DFT results

compound, space group, system, theory, remark, result
Ru(0001) (clean) vs. a-SiO2 (4.1 OH nm⁻²), -, "initial uptake of tricarbonyl(trimethylenemethane)ruthenium after the inhibitor acetic acid (100 Pa; a layer with a one-molecule gap in each cell wherever it stays), precursor at 10 Pa", transition-state theory on r²SCAN+rVV10 (no better than guessing on published processes), "this method missed its lab check on sticking probabilities; first steps on ideal surfaces, not a film's selectivity; one patch of a glass that a learned potential made; the limits are for a further step that takes 1 s or no time; the reference surface relaxed to a lower form; the slab has a lower form; this approach missed its lab check on selectivity; uptake on Ru(0001) is rough", lower bound on the base-10 logarithm of the uptake rate on Ru(0001) relative to SiO2 at 250 °C -6.5; upper limit of log10 of the uptake rate on Ru(0001) over that on SiO2 at 250 °C -4.2
a-HfO2 (6.7 OH/nm²), -, surface O atom (bonded to H and 2 Hf; 1.3 Å below the surface's top heavy atom; one of 5 alike), r²SCAN+rVV10, "one small patch, and a learned potential made the glass", oxygen–hydrogen bond length 0.96 angstrom; shortest O-Hf bond distance 2.10 angstrom; longest O–Hf bond length 2.20 angstrom
a-In-Ga-Zn-O (In:Ga:Zn = 1:1:4) containing an O_i defect, -, "charge -1, with O bonded to Zn at 2.01 Å, In at 2.11 Å, In at 2.61 Å", r2SCAN, a learned potential made the glass; a lower form of another sort isn't counted, Bader charge of that O -0.89 e
amorphous InGaZnO4, -, "O atom (neighbours Ga at 1.93 Å (which has 4 O), Zn at 1.96 Å (3 O), In at 2.13 Å (5 O), In at 2.48 Å (5 O); 2.03 Å from the defect) at an O vacancy (charge +2; the missing O was bonded to 2 In and 1 Zn; nearest metals In at 1.9 Å, In at 2.3 Å, Zn at 2.4 Å, Ga at 3.4 Å and Ga at 3.5 Å), 1 eV broadening, energy scale calibrated to ZnO's measured peak", r²SCAN with half a core hole, such values missed their lab check; a learned potential made the glass; includes a lasting rearrangement of the glass, O K-edge XANES onset energy at σ = 0.25 Mb 531.91 eV; centroid energy of the O K-edge absorption spectrum between 528 and 548 eV 538.48 eV; energy position of peak 1 of 2 in the O K-edge X-ray absorption near-edge structure 534.3 eV; O K-edge XAS peak position (peak 2 of 2) 538.3 eV
Ca2Cu6P5, I4/mmm, r2SCAN structure, HSE06 + Boltzmann transport with a constant mean free path, not checked against measurements, "transverse orbital magnetoresistance Δρ/ρ at Bλ = 100 T nm (averaged over three axes) 3.2 %; transverse orbital magnetoresistance Δρ/ρ at Bλ = 1000 T nm (averaged over three axes) 78 %; relative resistivity change from orbital motion in a longitudinal magnetic field, averaged over three axes at Bℓ = 100 T nm 0.84 %; relative resistivity change from orbital motion in a longitudinal magnetic field, averaged over three axes at Bℓ = 1000 T nm 18 %"
an extra Zn atom in amorphous sp²-bonded BN, -, "charge 0, mean over cells' lowest sites", r2SCAN, this method missed its lab check; the glass is a bond-switching model, minimum interatomic distance to Zn 1.94 angstrom
wurtzite aluminium nitride, P6_3mc, "hydrogen–vacancy defect pair (H_i–v_N), in its lowest form at each charge", r2SCAN, not checked against measurements, "relaxation volume in charge state 0 1.7 Å^3; rate of change of formation energy with (001) in-plane biaxial tensile strain at charge 0 -20 meV/%; minimum ∂E_form/∂ε over orientations, uniaxial tension along [100] with lateral relaxation, charge state 0 -15 meV/%; strain derivative of the defect formation energy for uniaxial stress along [100] (tensile strain positive), charge state 0, maximum over defect orientations -4 meV/%"
low quartz (silicon(IV) oxide), -, "tin–magnesium defect pair (Sn_Si–Mg_Si), net spin 0 μB at charge 0 and 1 μB at charge -1", HISS, it has rearranged away from the named sites; a lower electronic state was found; such values missed their lab check, "vertical emission energy for radiative electron capture at charge state 0 0.79 eV; vertical excitation energy from the VBM to the defect level, initial charge state 0 8.19 eV"